DFT results

Calculations on the reaction Rh(acac)(CO)2* → Rh(CH3C(O)CHC(CH2)O)(CO)2* + H* on Rh(111) precovered with 1.3 acac per nm² (1.57 nm² cell, acac: acetylacetonate) with harmonic transition-state theory on RPBE//rev-vdW-DF2 (remark: may be too fast, as any rise to the separated fragments isn't counted) yield a log10(k_f/s⁻¹) at 200 °C of 7.4, a log10(k_f/s⁻¹) at 300 °C of 8.3, a log10(k_f/s⁻¹) at 400 °C of 9.0 and a decadic logarithm of the reactive sticking coefficient at 300 °C in the absence of blocking by the layer of -10.0.
With harmonic transition-state theory on rev-vdW-DF2, we obtain for the reaction Ru(CH3)Cp(CO)2* + H* → RuCp(CO)2* + CH4* on Ru(0001) (remark: this method missed its lab check on barriers; the path may rise further; only an estimate, as no saddle converged) a log10(k_f/s⁻¹) at 200 °C, per site at unit coverages of 0.0, a log10(k_f/s⁻¹) at 300 °C, per site at unit coverages of 2.4, a log10(k_f/s⁻¹) at 400 °C, per site at unit coverages of 4.0 and a log10 of the reverse rate constant in s⁻¹ at 300 °C, per site at unit coverages of -6.7.
With harmonic transition-state theory on rev-vdW-DF2, we obtain for the reaction CHCHCCH* → C2H2* + CHC* on Mo(110) (remark: this method missed its lab check on barriers) a log10(k_f/s⁻¹) at 200 °C of 8.9, a log10(k_f/s⁻¹) at 300 °C of 9.6, a log10(k_f/s⁻¹) at 400 °C of 10.1 and a log10 of the reverse rate constant in s⁻¹ at 300 °C, per site at unit coverages of 1.0.
With harmonic transition-state theory on r2SCAN+rVV10//rev-vdW-DF2, we obtain for the reaction MoBr4* + Si* → MoBr3* + SiBr* on Mo/Si-terminated tetragonal MoSi2(110) (remark: the same calculation in rev-vdW-DF2 missed its lab check on barriers) a log10(k_f/s⁻¹) at 200 °C, per site at unit coverages of 1.4, a log10(k_f/s⁻¹) at 300 °C, per site at unit coverages of 3.5, a log10(k_f/s⁻¹) at 400 °C, per site at unit coverages of 5.0 and a log10 of the reverse rate constant in s⁻¹ at 300 °C, per site at unit coverages of 11.9.